r²SCAN predicts that the (041) surface of AcSnGe [Cmcm] has a surface energy of 0.60 J m-2.

r2SCANh gives PbY8Ta3O21 [C2, #5] a net magnetic moment μ of 0.00 μB per atom.

r²SCAN gives Pt2Sc2O7 [Imma, #74] a net magnetic moment μ of 0.00 μB per atom.

HSE06+D3 gives MoSe2 [R3m] a net magnetic moment μ of 0.00 μB per atom.

r²SCAN gives BaLa2V2O7 [I4/mmm] a ρ_calc of 6.56 g/cm3, an energy relative to the most stable decomposition products of -22 meV/atom and a cohesive energy of 6.50 eV/atom.

HSE gives Pb15TcO16 [P4mm, #99] a theoretical band-gap energy of 0.78 eV.

r²SCAN gives MgZr16CdC8Te6 [P-6, #174] a ρ_calc of 6.97 g/cm3, a cohesive energy of 6.18 eV/atom and a DOS at EF of 0.289 per eV per atom.

RPBE predicts that PbB2O4 [Pbcn, #60] (compare: mixture) has a RPBE equilibrium volume of 14.00 Å3/atom and a formation energy computed using the RPBE functional of -1.981 eV/atom. In the lab, PbB2O4 (phase not stated) shows a formation enthalpy of -1550 kJ/mol.

r²SCAN gives BaLaAlHfO6 [F-43m, #216] an atomic volume of 12.6 Å3/atom.

r²SCAN predicts that SrAl2ThO6 [I-42m, #121] has a net magnetic moment μ of 0.00 μB per atom.

LDA against the same mixture relaxed again gives Cu3VO4 [I-42m, #121] (compare: mixture) an energy above the competing phase assemblage in the local-density approximation of -2 meV/atom.

vdW-DF3-opt2 gives In3Ta2S4 [R-3m, #166] a net magnetic moment μ of 0.00 μB per atom.

r²SCAN gives an ErIr2Al3(0001) slab [P6/mmm, #191] a surface energy of 1.87 J m-2.

a learned potential, on slabs that it relaxed and DFT didn't gives Se2S [C2] a ⟨γ⟩_Wulff (MLIP-relaxed slabs, not DFT-relaxed) of 0.23 J m-2, an area fraction of the dominant facet family in the Wulff shape (MLIP-relaxed slabs, no DFT relaxation) of 30 %, a flatness of the equilibrium crystal shape from slabs relaxed with a machine-learning potential rather than DFT of 1.05, an elongation of the Wulff construction from slabs optimized with a machine learning interatomic potential but not with DFT of 1.54 and a Wulff particle sphericity Ψ (surface slabs relaxed by a machine-learning force field, not DFT) of 0.91.

r2SCAN+U gives Mg4Fe7In(SO4)8F8 [P-1, #2] a bulk modulus of 66 GPa.

an optimally tuned hybrid (PBE-based) gives Be2SnGeP4 [P2221, #17] a tuned short-range exact-exchange mixing parameter of 22.5 % and a spatial spread of the Wannier orbital on which the hybrid functional is tuned of 2.81 Å².

r²SCAN gives Ca10(O2)(PO4)6 [P1, #1] an E_form of -3.08 eV/atom.

r²SCAN predicts that Li8Sr8Mg2Ga8Al13SiN31 [P1, #1] has a ρ_calc of 4.27 g/cm3, an energy relative to the most stable decomposition products of 43 meV/atom and a cohesive energy of 4.64 eV/atom.

r²SCAN predicts that Ba2AgWO6 [I4/m, #87] has a bulk modulus of 118 GPa.

r2SCAN+rVV10 predicts that Rb5Ce2GdS8 [Cm, #8] has a shear modulus G of 21 GPa and an elastic modulus (E) of 52 GPa.

r²SCAN gives Li2TeF6 [P-31m, #162] a ρ_calc of 4.13 g/cm3, an energy relative to the most stable decomposition products of 60 meV/atom and a cohesive energy of 3.80 eV/atom.

r²SCAN predicts that Sc2Au2InSn [P-4m2] has an atomic volume of 22.7 Å3/atom.

RPBE predicts that a Ni6Cd2TlSn2(0001) slab [R-3m, #166] (remark: relaxed again to a volume 8% larger than its try's) has an Ead of H using RPBE of 0.50 eV.

GGA-PBEsol gives TiWRe2 [Fm-3m, #225] a shear modulus G of 155 GPa and an elastic modulus (E) of 399 GPa.

r2SCAN+rVV10 predicts that AlAs [Pbca] has a net magnetic moment μ of 0.00 μB per atom.

r2SCAN+D4 predicts that HfNb9C2P7SBr [R3m, #160] has an energy per unit area required to peel a layer from the bulk of 31.0 meV Å⁻² and an exfoliation energy excluding the vdW contribution of 16.9 meV Å⁻².

r²SCAN gives Ta3Ru2Hg2 [I4/mmm, #139] a ρ_calc of 15.54 g/cm3, a cohesive energy of 5.40 eV/atom and a DOS at EF of 0.425 per eV per atom.

r²SCAN predicts that interstitial H in Gd2Ir3Si [R-3m] has a binding energy for single-H insertion of -0.02 eV, a ΔV on adding one H atom of 4.2 Å3 and a change in total magnetic moment of the cell on adding one H atom of 0.03 Bohr magnetons.

r2SCAN+rVV10 predicts that KAc2Te3 [P63/mmc, #194] has a ρ_calc of 6.13 g/cm3, an energy relative to the most stable decomposition products of 17 meV/atom, a cohesive energy of 4.43 eV/atom and a DOS at EF of 0.29 per eV per atom.

HSE predicts that Hg2Mo3I7Br [P-1, #2] has a theoretical direct gap Eg^dir of 2.51 eV.

r2SCAN+U gives LiNd3CuSn(SO4)4(TeO3)4 [P1] an E_form of -1.97 eV/atom.

r²SCAN predicts that a Zr4O2N3(0001) slab [R-3m, #166] (slab: large) has a H adsorption energy (r2SCAN) of 0.76 eV.